According to SevenNet-0+D3(BJ) (machine-learned potential), SnAl₂BaO₆ in P-3m1, no. 164 has a volume of 13.0 Å³ per atom.
At the BEEF-vdW level, NbTaMo₂C₄ in Pmmm, no. 47 shows a volume of 10.9 Å³ per atom.